Relaxed structures from a DFT study of C on As's site at the B core of the 30° Shockley partial in BAs (F-43m)

They can include metastable forms and reference structures, such as a clean host or a free molecule. Learned potentials proposed many of the starting structures, and made any amorphous part.

The defect in the dipole's cell (As287B288C, charge -1), relaxed in r2SCAN:
576
Lattice="18.0959 -16.6167 0.8433 17.1672 16.6167 -0.6945 0 0 13.5337" pbc="T T T"
As 10.554 7.96 -0.269
B 12.531 8.639 -0.167
B 24.26 8.633 -0.207
B 14.582 3.105 -0.058
B 20.452 3.102 -0.053
As 14.53 5.177 -0.113
As 20.404 5.17 -0.095
B 16.487 5.863 -0.092
B 22.343 5.866 -0.141
As 16.467 7.935 -0.103
As 22.322 7.928 -0.145
B 18.424 8.621 -0.098
As 12.546 10.723 -0.145
As 18.427 10.692 -0.073
B 14.525 11.398 -0.081
B 20.38 11.378 -0.093
As 18.515 2.409 -0.023
As 14.571 13.474 -0.012
As 20.403 13.45 -0.037
B 16.547 14.165 0.013
As 16.667 -0.353 0.086
B 12.801 0.333 0.077
As 10.907 -0.386 0.153
B 10.94 -2.472 0.258
B 9.053 -5.305 0.405
As 9.054 -3.284 0.4
As 26.704 -2.946 0.375
As 7.091 -5.941 0.502
B 26.691 -5.083 0.457
B 5.176 -2.476 0.612
As 5.226 -0.373 0.745
B 28.717 -2.37 0.794
B 3.341 0.351 0.832
As 34.77 -0.357 0.977
B 32.852 0.35 1.026
As 3.545 2.436 1.011
B 5.551 3.115 1.084
As 28.868 -0.294 1.176
As 5.595 5.196 1.156
B 29.114 3.181 1.305
As 29.138 5.229 1.329
B 7.581 5.864 1.317
B 25.255 5.906 1.446
B 9.568 8.675 1.386
As 9.649 2.367 1.5
As 27.182 2.52 1.49
B 23.385 3.079 1.546
As 11.566 5.174 1.495
As 23.336 5.162 1.524
As 13.518 7.946 1.542
As 25.24 7.953 1.455
As 25.427 -0.306 1.645
As 21.45 2.409 1.632
B 11.61 3.094 1.564
As 17.475 5.171 1.61
B 13.532 5.867 1.558
B 19.423 5.859 1.598
As 19.4 7.926 1.589
B 15.486 8.629 1.585
B 21.347 8.613 1.559
As 15.496 10.705 1.612
As 21.344 10.677 1.579
B 17.46 11.391 1.63
As 19.624 -0.351 1.742
B 21.57 0.343 1.693
As 15.58 2.411 1.66
B 17.526 3.101 1.656
As 17.498 13.465 1.693
B 19.457 14.159 1.683
As 8.094 -0.564 1.752
As 13.751 -0.361 1.804
B 9.905 0.314 1.811
B 15.681 0.34 1.768
As 15.788 -14.176 1.862
B 17.747 -13.475 1.851
As 17.796 -11.403 1.91
B 19.759 -10.71 1.926
As 19.781 -8.634 1.949
B 15.866 -7.945 1.947
As 15.853 -5.877 1.934
B 17.8 -5.184 1.92
As 17.757 -3.113 1.869
As 23.685 -3.08 1.942
B 13.839 -2.433 1.886
B 19.702 -2.421 1.86
B 13.913 -10.701 1.964
As 13.92 -8.639 1.98
B 21.746 -7.943 1.989
As 21.744 -5.864 1.967
B 11.946 -5.213 1.993
B 23.707 -5.159 2.025
As 11.915 -3.145 1.952
B 25.647 -2.351 2.003
As 25.697 -8.649 2.134
B 10.024 -7.985 2.082
As 10.017 -5.936 2.089
B 8.07 -2.571 2.083
As 27.679 -5.835 2.199
B 6.12 -5.258 2.218
B 27.173 0.562 2.166
As 6.13 -3.204 2.255
B 29.669 -5.189 2.381
B 6.346 0.317 2.414
As 29.715 -3.11 2.459
B 31.715 -2.442 2.537
As 2.381 -0.362 2.507
B 0.462 0.348 2.558
As 31.906 -0.356 2.708
B 30.032 0.348 2.793
As 6.554 2.388 2.769
As 30.079 2.45 2.939
B 28.169 5.917 3.042
B 8.577 3.033 3.093
B 26.212 3.278 3.143
As 8.578 5.144 3.056
As 26.209 5.282 3.137
B 10.555 5.859 3.15
As 10.554 7.959 3.116
B 22.355 5.851 3.235
As 22.328 7.919 3.233
B 12.53 8.64 3.219
B 24.269 8.62 3.176
As 12.544 10.725 3.243
B 24.379 0.357 3.325
As 12.622 2.404 3.306
As 24.335 2.441 3.261
B 14.578 3.102 3.328
B 20.464 3.098 3.326
As 14.528 5.176 3.271
As 20.411 5.166 3.286
B 16.486 5.862 3.292
As 16.467 7.935 3.281
B 18.424 8.621 3.285
As 18.43 10.694 3.31
B 14.522 11.399 3.308
B 20.385 11.38 3.29
As 20.417 13.455 3.344
As 22.492 -0.338 3.433
B 18.63 0.338 3.433
As 18.525 2.409 3.356
As 14.567 13.475 3.383
B 16.541 14.166 3.405
As 18.699 -14.177 3.531
B 16.766 -2.424 3.549
As 16.692 -0.352 3.461
B 12.744 0.333 3.482
B 14.846 -13.467 3.584
B 20.676 -13.477 3.554
As 14.879 -11.398 3.635
As 20.732 -11.403 3.619
B 16.829 -10.707 3.613
As 16.843 -8.637 3.635
B 18.797 -7.945 3.637
As 18.787 -5.873 3.621
B 14.87 -5.191 3.626
B 20.742 -5.183 3.639
As 14.83 -3.122 3.579
As 20.702 -3.111 3.577
B 10.927 -2.46 3.645
B 22.652 -2.407 3.59
As 10.811 -0.393 3.558
B 22.709 -10.72 3.679
As 11.005 -8.656 3.749
As 22.734 -8.635 3.698
B 12.944 -7.953 3.684
As 12.932 -5.892 3.673
B 24.708 -7.945 3.793
As 24.716 -5.847 3.754
B 9.029 -5.242 3.794
B 26.693 -5.131 3.848
As 9.016 -3.174 3.792
As 26.706 -3.029 3.785
As 7.09 -5.939 3.887
B 5.205 -2.48 3.993
B 27.225 0.557 3.989
B 28.738 -2.394 4.142
As 5.339 -0.392 4.104
B 3.41 0.341 4.189
As 34.746 -0.357 4.391
As 28.981 -0.321 4.427
B 32.824 0.349 4.446
As 3.556 2.429 4.386
B 5.556 3.107 4.457
As 5.598 5.19 4.535
As 27.211 2.502 4.726
B 29.13 3.186 4.657
As 29.143 5.231 4.704
B 7.582 5.859 4.7
B 9.567 8.668 4.774
As 9.622 2.358 4.89
As 11.559 5.171 4.881
As 23.326 5.179 4.931
B 13.529 5.863 4.943
B 25.255 5.903 4.862
As 13.517 7.943 4.926
As 25.242 7.952 4.859
B 21.348 8.605 4.94
As 25.521 -0.289 4.987
As 15.586 2.411 5.04
As 21.439 2.413 5.032
B 11.596 3.086 4.95
B 17.531 3.099 5.038
B 23.365 3.112 4.966
As 17.478 5.17 4.991
B 19.426 5.856 4.979
As 19.401 7.924 4.971
B 15.485 8.626 4.969
As 15.497 10.702 4.996
As 21.342 10.67 4.963
B 17.462 11.389 5.012
B 15.7 0.34 5.138
B 21.526 0.342 5.122
As 17.503 13.464 5.074
B 19.463 14.159 5.062
B 17.742 -13.475 5.242
B 19.699 -2.423 5.248
As 13.772 -0.361 5.167
As 19.601 -0.352 5.155
B 9.797 0.302 5.248
As 15.78 -14.176 5.256
As 17.793 -11.403 5.297
B 13.915 -10.699 5.344
B 19.757 -10.71 5.312
As 19.779 -8.634 5.334
B 15.866 -7.945 5.332
As 15.852 -5.878 5.319
B 17.798 -5.185 5.305
As 11.919 -3.146 5.327
As 17.755 -3.115 5.254
As 23.683 -3.079 5.329
B 13.844 -2.433 5.263
As 13.921 -8.638 5.364
B 21.745 -7.944 5.374
As 21.743 -5.864 5.352
B 11.949 -5.214 5.371
B 23.708 -5.163 5.409
B 25.65 -2.348 5.369
As 25.695 -8.656 5.52
B 10.025 -7.987 5.456
As 10.019 -5.938 5.453
B 8.044 -2.565 5.55
As 27.675 -5.849 5.593
B 6.115 -5.265 5.605
As 6.116 -3.214 5.654
B 29.658 -5.186 5.77
As 29.692 -3.101 5.853
B 31.689 -2.435 5.927
As 8.034 -0.56 5.914
As 2.409 -0.363 5.871
B 0.488 0.348 5.928
B 6.232 0.335 5.855
As 31.792 -0.343 6.125
B 29.837 0.377 6.22
As 6.528 2.399 6.164
As 30.021 2.458 6.333
As 8.573 5.146 6.444
B 28.173 5.901 6.426
B 8.567 3.038 6.482
B 26.272 3.094 6.531
As 26.244 5.182 6.519
B 10.552 5.861 6.538
As 10.551 7.963 6.505
B 22.347 5.857 6.633
As 22.324 7.923 6.623
B 12.53 8.639 6.601
B 24.262 8.629 6.56
As 12.543 10.723 6.626
B 24.509 0.366 6.744
As 12.632 2.404 6.684
As 18.519 2.408 6.746
As 24.351 2.423 6.655
B 14.583 3.105 6.709
B 20.456 3.1 6.719
As 14.531 5.177 6.653
As 20.406 5.168 6.674
B 16.488 5.862 6.675
As 16.468 7.934 6.664
B 18.425 8.619 6.668
As 18.427 10.691 6.693
B 14.522 11.399 6.688
B 20.38 11.376 6.673
As 20.404 13.449 6.73
As 22.563 -0.342 6.812
B 12.802 0.333 6.843
B 18.612 0.338 6.834
As 14.567 13.475 6.76
B 16.543 14.165 6.782
As 18.707 -14.178 6.912
B 20.683 -13.479 6.933
B 16.76 -2.425 6.933
As 10.908 -0.386 6.919
As 16.676 -0.354 6.854
B 14.817 -13.476 6.973
As 14.867 -11.404 7.021
As 20.734 -11.405 7
B 16.822 -10.712 6.999
As 16.84 -8.639 7.019
B 18.795 -7.947 7.021
As 18.787 -5.874 7.005
B 14.866 -5.192 7.011
B 20.742 -5.182 7.023
As 14.824 -3.122 6.963
As 20.703 -3.109 6.962
B 10.941 -2.472 7.024
B 22.657 -2.411 6.979
B 22.711 -10.724 7.061
As 10.998 -8.659 7.134
As 22.733 -8.638 7.082
B 12.94 -7.958 7.068
As 12.926 -5.894 7.058
As 24.709 -5.848 7.141
B 24.706 -7.946 7.177
B 9.053 -5.306 7.172
B 26.682 -5.123 7.232
As 9.054 -3.285 7.167
As 26.684 -3.016 7.17
As 7.092 -5.943 7.269
B 5.177 -2.476 7.378
B 28.702 -2.376 7.547
As 5.226 -0.373 7.512
B 3.342 0.351 7.6
As 34.756 -0.357 7.753
B 32.83 0.349 7.809
As 3.545 2.436 7.779
As 28.817 -0.301 7.95
B 5.551 3.115 7.852
As 5.595 5.196 7.925
B 29.099 3.169 8.08
As 29.131 5.221 8.1
B 7.581 5.864 8.087
B 25.256 5.899 8.22
As 25.242 7.949 8.223
B 9.562 8.683 8.163
As 9.649 2.367 8.267
As 27.168 2.491 8.293
B 11.61 3.094 8.331
As 11.566 5.175 8.263
As 23.332 5.169 8.316
B 13.532 5.868 8.325
As 13.518 7.947 8.309
B 21.347 8.614 8.325
As 21.344 10.677 8.345
As 15.58 2.411 8.427
As 21.448 2.411 8.414
B 17.526 3.1 8.424
B 23.379 3.094 8.365
As 17.475 5.171 8.376
B 19.423 5.858 8.365
As 19.4 7.926 8.355
B 15.485 8.629 8.351
As 15.495 10.704 8.379
B 17.46 11.39 8.396
B 19.457 14.159 8.449
As 8.095 -0.564 8.517
As 19.627 -0.351 8.534
B 15.683 0.34 8.534
B 21.573 0.345 8.51
As 17.498 13.465 8.46
As 15.78 -14.177 8.634
B 17.742 -13.477 8.62
As 17.753 -3.114 8.635
B 19.697 -2.422 8.63
As 13.751 -0.362 8.569
As 25.369 -0.317 8.558
B 9.906 0.314 8.577
As 17.793 -11.405 8.679
B 13.907 -10.707 8.733
B 19.757 -10.713 8.694
As 13.917 -8.643 8.748
As 19.778 -8.637 8.717
B 15.863 -7.948 8.715
As 15.851 -5.879 8.702
As 21.736 -5.869 8.737
B 17.798 -5.185 8.688
As 11.915 -3.146 8.718
As 23.663 -3.091 8.722
B 13.84 -2.434 8.652
B 21.742 -7.947 8.757
B 11.946 -5.214 8.76
B 23.697 -5.167 8.796
B 8.07 -2.571 8.849
B 25.62 -2.363 8.761
As 25.694 -8.649 8.907
B 10.024 -7.987 8.85
As 10.017 -5.937 8.856
As 27.667 -5.821 8.986
B 6.12 -5.258 8.984
As 6.131 -3.205 9.021
B 27.112 0.536 9.015
B 29.661 -5.185 9.149
As 29.697 -3.107 9.229
B 6.347 0.317 9.181
B 31.7 -2.44 9.304
As 2.38 -0.362 9.274
B 0.46 0.348 9.325
As 31.859 -0.355 9.492
As 6.555 2.388 9.536
B 29.959 0.341 9.592
As 30.061 2.44 9.714
As 8.579 5.145 9.824
B 28.164 5.914 9.812
B 8.578 3.033 9.861
B 26.203 3.273 9.939
As 26.208 5.275 9.912
B 10.555 5.861 9.917
As 10.553 7.962 9.885
B 24.268 8.622 9.942
As 14.528 5.176 10.037
B 22.349 5.866 10.011
As 16.467 7.935 10.047
As 22.325 7.928 10.003
B 12.53 8.642 9.985
As 12.542 10.728 10.01
As 12.622 2.403 10.072
As 18.522 2.409 10.127
As 24.346 2.403 10.071
B 14.577 3.102 10.094
B 20.459 3.101 10.101
As 20.409 5.17 10.056
B 16.486 5.862 10.059
B 18.424 8.621 10.051
As 18.43 10.694 10.075
B 14.521 11.4 10.073
B 20.385 11.381 10.056
As 14.563 13.475 10.146
As 20.418 13.455 10.11
As 16.686 -0.353 10.23
B 12.743 0.333 10.248
B 18.62 0.339 10.209
B 16.538 14.165 10.169
As 18.698 -14.177 10.298
B 20.676 -13.476 10.321
As 14.829 -3.123 10.346
As 20.688 -3.11 10.344
B 16.763 -2.424 10.316
As 10.811 -0.393 10.324
As 22.528 -0.337 10.255
B 14.834 -13.473 10.354
As 14.872 -11.405 10.404
As 20.732 -11.401 10.386
B 16.824 -10.711 10.381
B 22.71 -10.717 10.447
As 16.84 -8.639 10.403
B 18.795 -7.946 10.405
As 12.931 -5.893 10.44
As 18.785 -5.875 10.39
B 14.869 -5.192 10.393
B 20.738 -5.18 10.408
B 10.927 -2.46 10.412
B 22.622 -2.402 10.364
B 24.499 0.257 10.379
As 11.004 -8.659 10.518
As 22.735 -8.63 10.467
B 12.942 -7.955 10.452
As 24.713 -5.834 10.526
B 24.708 -7.936 10.563
B 9.029 -5.241 10.561
B 26.669 -5.079 10.634
As 9.016 -3.174 10.559
As 26.673 -2.945 10.558
As 7.09 -5.938 10.652
B 5.206 -2.48 10.759
B 28.721 -2.383 10.912
As 5.341 -0.392 10.87
B 26.958 0.441 10.939
B 3.412 0.342 10.953
As 34.741 -0.357 11.154
As 28.87 -0.318 11.232
B 32.817 0.348 11.21
As 3.558 2.43 11.152
B 5.557 3.109 11.223
As 5.6 5.193 11.302
B 29.1 3.155 11.427
As 27.17 2.454 11.522
As 29.129 5.212 11.472
B 7.583 5.863 11.467
B 9.566 8.68 11.539
As 11.559 5.169 11.647
B 25.251 5.913 11.629
As 25.24 7.957 11.625
C 25.452 -0.271 11.693
As 9.623 2.358 11.656
B 11.597 3.085 11.716
B 23.366 3.125 11.731
As 23.323 5.186 11.697
B 13.529 5.863 11.709
B 19.423 5.859 11.747
As 13.518 7.943 11.691
As 19.399 7.926 11.738
B 15.486 8.626 11.734
B 21.346 8.612 11.708
As 21.341 10.674 11.731
As 15.583 2.411 11.807
As 21.441 2.413 11.8
B 17.527 3.101 11.805
As 17.475 5.171 11.758
As 15.498 10.702 11.76
B 17.462 11.389 11.778
As 17.503 13.463 11.838
B 19.464 14.159 11.827
B 25.555 -1.927 11.943
As 13.768 -0.361 11.934
As 19.591 -0.351 11.926
B 15.692 0.34 11.904
B 21.511 0.337 11.897
As 15.779 -14.177 12.022
B 17.742 -13.474 12.008
As 17.751 -3.116 12.023
B 13.843 -2.433 12.03
B 19.692 -2.422 12.017
B 9.797 0.302 12.015
As 17.794 -11.4 12.063
B 13.905 -10.71 12.112
B 19.76 -10.704 12.078
As 13.916 -8.645 12.131
As 19.784 -8.626 12.101
B 15.862 -7.949 12.099
B 21.754 -7.927 12.141
As 15.849 -5.88 12.086
As 21.758 -5.837 12.12
B 11.948 -5.213 12.138
B 17.795 -5.186 12.073
As 11.919 -3.146 12.094
As 23.697 -2.999 12.075
B 10.024 -7.985 12.222
As 10.018 -5.937 12.219
B 23.734 -5.11 12.174
As 25.697 -8.65 12.286
B 8.044 -2.564 12.317
As 27.671 -5.829 12.358
B 6.115 -5.263 12.372
As 6.116 -3.213 12.42
B 29.659 -5.178 12.535
As 29.689 -3.094 12.62
As 2.412 -0.363 12.634
B 6.232 0.335 12.621
B 31.689 -2.435 12.689
As 8.034 -0.559 12.681
B 0.494 0.349 12.687
As 31.793 -0.345 12.883
As 6.528 2.399 12.931
B 29.84 0.372 12.978
As 30.024 2.454 13.095
B 24.682 0.276 13.165
B 8.568 3.038 13.248
As 8.574 5.146 13.209
B 28.171 5.905 13.191
B 26.27 3.126 13.283
As 26.241 5.198 13.283
B 10.553 5.86 13.301
As 24.384 2.376 13.361
As 22.621 -0.334 13.532
As 12.631 2.404 13.451
B 18.596 0.338 13.595
As 18.71 -14.176 13.676
B 14.818 -13.476 13.737
B 20.685 -13.477 13.698
As 14.823 -3.122 13.731
As 20.709 -3.102 13.727
B 16.758 -2.425 13.701
B 22.657 -2.394 13.733
As 14.868 -11.405 13.786
As 20.737 -11.401 13.766
B 16.823 -10.711 13.764
B 22.714 -10.718 13.827
As 16.841 -8.638 13.785
As 22.739 -8.629 13.847
B 12.94 -7.956 13.835
B 18.797 -7.944 13.787
As 12.926 -5.893 13.824
As 18.79 -5.871 13.771
B 14.865 -5.191 13.778
B 20.746 -5.174 13.79
As 10.999 -8.656 13.899
B 24.712 -7.931 13.94
As 24.723 -5.823 13.902
